DFT results

Compound & Symmetry & Case & Theory & Result \\
\hline
YAg₆Al₄ & No. 187 & neutral Hᵢ, simulation box of 33 atoms & r²SCAN+SOC & density of states within about 0.4 eV of the Fermi level 0.286 states/eV per atom \\
ZrTa2N4 & Cmcm & As substituting for N (next to 4 Ta), 12.5% As & HSE06 & density of states within about 0.4 eV of the Fermi level 0.105 states/eV per atom \\
Pt₂S₂SeTe & No. 8 & neutral V_Se (site 1 of 2), simulation box of 36 atoms & r2SCAN & density of states within about 0.4 eV of the Fermi level 0.232 states/eV per atom \\
LuIr₃B₂ & No. 191 & Sc_Lu, 1 in every 6 substituted & AM05 & density of states within about 0.4 eV of the Fermi level 0.347 states/eV per atom \\
CeTeCl & P4/nmm & - & PBEsol & density of states within about 0.4 eV of the Fermi level 2.461 states/eV per atom; spin polarisation near the Fermi level 88.56 %; largest spin moment on one atom 0.949 μB \\
ScNiZn₃ & No. 221 & - & HISS & density of states within about 0.4 eV of the Fermi level 0.402 states/eV per atom \\
Ti₂Pt₂NiCuAl₂ & No. 115 & - & vdW-DF-cx & density of states within about 0.4 eV of the Fermi level 0.622 states/eV per atom \\
CsCl-type CoSi & Pm-3m & Zn substituting for Co, 12.5% Zn & r2SCAN & density of states within about 0.4 eV of the Fermi level 0.506 states/eV per atom; spin polarisation near the Fermi level -55.31 %; net spin moment of the cell 4.199 μB; largest spin moment on one atom 0.798 μB \\
Ca₂Pt₃Sn & No. 166 & Al_Pt, 1 in every 12 substituted & r²SCAN+rVV10 & density of states within about 0.4 eV of the Fermi level 0.433 states/eV per atom \\
Cu₈Li₅Zn & No. 12 & - & PBEsol & density of states within about 0.4 eV of the Fermi level 0.288 states/eV per atom; shear modulus (Hill average) 34.39 GPa; Young's modulus (Hill average) 90.84 GPa; highest zone-centre vibration of the computed cell 490.4 cm⁻¹; energy of mixing from Cu4Zn3 and Cu4Li3 in the Immm structure -20.09 meV/atom; Poisson's ratio (Hill average) 0.321 \\
D019 Ti3In & P63/mmc & - & vdW-DF2 & density of states within about 0.4 eV of the Fermi level 1.301 states/eV per atom \\
Ba₃Fe₂BiO₉ & No. 164 & - & HSE06 & density of states within about 0.4 eV of the Fermi level 0.070 states/eV per atom; spin polarisation near the Fermi level 99.95 %; largest spin moment on one atom 3.951 μB \\
Mn₄CoNi₁₅ & No. 123 & - & LDA & density of states within about 0.4 eV of the Fermi level 1.291 states/eV per atom; spin polarisation near the Fermi level -3.29 %; largest spin moment on one atom 3.056 μB \\
Sc₂Cu₂In & No. 127 & Ni_Cu, 1 in every 12 substituted & AM05 & density of states within about 0.4 eV of the Fermi level 0.695 states/eV per atom \\
TaV₂ Laves phase & No. 227 & Bi_Ta, dopant: Bi, 25% & r2SCAN & density of states within about 0.4 eV of the Fermi level 1.012 states/eV per atom \\
MgHfZrZn & P4mm & - & r²SCAN+SOC & density of states within about 0.4 eV of the Fermi level 0.681 states/eV per atom \\
SrLaCoH₆ & No. 216 & neutral Laᵢ, simulation box of 36 atoms & HSEsol & density of states within about 0.4 eV of the Fermi level 0.057 states/eV per atom; spin polarisation near the Fermi level 79.55 %; largest spin moment on one atom 1.515 μB \\
C40 TaGe₂ & - & Ni_Ge (site 2 of 2), dopant: Ni, 16.7% & WC & density of states within about 0.4 eV of the Fermi level 0.603 states/eV per atom \\
Ta6AlGe & Pm-3 & Sb substituting for Ge, 1 in 4 & TM & density of states within about 0.4 eV of the Fermi level 1.027 states/eV per atom \\
Au₃Ag & No. 65 & neutral V_Ag, simulation box of 32 atoms & r2SCAN & density of states within about 0.4 eV of the Fermi level 0.264 states/eV per atom \\
Hf3MoC3N & Amm2 & - & PBEsol & density of states within about 0.4 eV of the Fermi level 0.319 states/eV per atom \\
Fe₁₁Si₅ & No. 221 & - & mTASK & density of states within about 0.4 eV of the Fermi level 0.630 states/eV per atom; spin polarisation near the Fermi level -55.61 %; largest spin moment on one atom 2.723 μB \\
C15 TaCr₂ & - & Mo_Ta, 1 in every 8 substituted & LAK & density of states within about 0.4 eV of the Fermi level 0.955 states/eV per atom \\
Ni₂Se₃ & No. 167 & (0001) surface, film thickness 13.0 Å & r2SCAN & density of states within about 0.4 eV of the Fermi level 0.559 states/eV per atom \\